Calculated properties

formula, system, theory, remark, result
the reaction Ir(CH2CHCHCH2)(Cp)* → Ir(cyclo[CCHCHCHCH])(CH2CHCHCH2)* + H* on Ir(211), -, harmonic transition-state theory on optB88-vdW//rev-vdW-DF2, the same calculation in rev-vdW-DF2 missed its lab check on barriers, decadic logarithm of the forward rate coefficient in s⁻¹ at 200 °C 10.7; decadic logarithm of the forward rate coefficient in s⁻¹ at 300 °C 11.2; decadic logarithm of the forward rate coefficient in s⁻¹ at 400 °C 11.5
reaction AlH2(Me-amd)* → AlH2* + Me-amd* on Al/Cu-terminated η2-CuAl(001) (axes b < c < a), "Me-amd: N,N'-dimethylacetamidinate", harmonic transition-state theory on r2SCAN+rVV10//rev-vdW-DF2, the same calculation in rev-vdW-DF2 missed its lab check on barriers, "decadic logarithm of the forward rate coefficient in s⁻¹ at 200 °C 9.7; decadic logarithm of the forward rate coefficient in s⁻¹ at 300 °C 10.5; decadic logarithm of the forward rate coefficient in s⁻¹ at 400 °C 11.1; log10 of the reverse rate constant in s⁻¹ at 300 °C, per site at unit coverages 8.2; log10 of the reactive uptake coefficient per gas-surface collision at T = 300 °C 0.0"
the reaction SiCl4* → SiCl3* + Cl* on Si-terminated Mo3Si(110) precovered with 4.4 Cl per nm², 1.35 nm² cell, harmonic transition-state theory on r2SCAN+rVV10//rev-vdW-DF2, the same calculation in rev-vdW-DF2 missed its lab check on clean surfaces' barriers; DFT didn't follow the whole path, "decadic logarithm of the forward rate coefficient in s⁻¹ at 200 °C 8.7; decadic logarithm of the forward rate coefficient in s⁻¹ at 300 °C 9.2; decadic logarithm of the forward rate coefficient in s⁻¹ at 400 °C 9.6; log10 of the reverse rate constant in s⁻¹ at 300 °C, per site at unit coverages -1.3"
dissociation of adsorbed HfHF into adsorbed HfH and F on the Hf/N-terminated HfN(100) surface, -, harmonic transition-state theory on optB88-vdW//rev-vdW-DF2, the same calculation in rev-vdW-DF2 missed its lab check on barriers, "decadic logarithm of the forward rate coefficient in s⁻¹ at 200 °C -3.2; decadic logarithm of the forward rate coefficient in s⁻¹ at 300 °C -0.4; decadic logarithm of the forward rate coefficient in s⁻¹ at 400 °C 1.6; log10 of the reverse rate constant in s⁻¹ at 300 °C, per site at unit coverages 6.4"